Ta2BP (No. 194) | DFT-PBEsol | DOS near E_F (about ±0.2 eV) 0.222 states/eV per atom | isotropic shear modulus μ (Hill approximation) 158.5 GPa | VRH-averaged elastic modulus E 388.6 GPa | elastic tensor component C11 381.0 GPa | elastic tensor component C12 134.4 GPa | elastic tensor component C13 166.9 GPa
Co4PtAl5 (No. 123), (1 1 0) face, 4.0 Å thin film | hybrid DFT (HSE06) (remark: doubtful: the run may have ended in a false, metastable or unconverged electronic or spin state) | DOS near E_F (about ±0.2 eV) 0.248 states/eV per atom | spin polarization near E_F 25.48 % | largest on-site spin moment 1.764 Bohr magnetons
V4NiGa (Cmmm), (100) surface, 9.8 Å film | DFT-PBEsol | DOS near E_F (about ±0.2 eV) 1.042 states/eV per atom
PdCuZnAl, thin film exposing the (110) face, roughly 11 Å in thickness, outermost Al sites occupied by Ga | DFT (r2SCAN) (remark: doubtful) | DOS near E_F (about ±0.2 eV) 0.294 states/eV per atom
CaLa2Ag6 (P6/mmm) | vdW-DF-cx | DOS near E_F (about ±0.2 eV) 0.752 states/eV per atom
Mg3RhPt2In3 (P-62m), (10-10) surface, 13.3 Å film | DFT-PBEsol | DOS near E_F (about ±0.2 eV) 0.489 states/eV per atom
Ca2IrZn6 (No. 164), (0001) face, 11.9 Å thin film | vdW-DF-C09 (remark: doubtful) | DOS near E_F (about ±0.2 eV) 0.426 states/eV per atom
CoNi2 (Immm), (001) surface, 14.7 Å film | hybrid DFT (HSE06) (remark: doubtful: the cells may be in different spin or electronic states, so their differences needn't come from the stated change) | DOS near E_F (about ±0.2 eV) 0.342 states/eV per atom | spin polarization near E_F -29.73 % | largest on-site spin moment 2.194 Bohr magnetons
AuSn4Sb (No. 15), (0 0 1) face, 5.9 Å thin film | HISS | DOS near E_F (about ±0.2 eV) 0.296 states/eV per atom
hafnium monoboride (No. 63), (1 0 0) face, 10.5 Å thin film | hybrid DFT (HSE06) | DOS near E_F (about ±0.2 eV) 0.307 states/eV per atom
Ti3Ru (P4/mmm), (110) surface, 6.4 Å film | hybrid DFT (HSE06) | DOS near E_F (about ±0.2 eV) 0.736 states/eV per atom
Hf2TiSe2Te4 (No. 12), two-dimensional crystal, layer count 1 | DFT (r2SCAN) | DOS near E_F (about ±0.2 eV) 0.201 states/eV per atom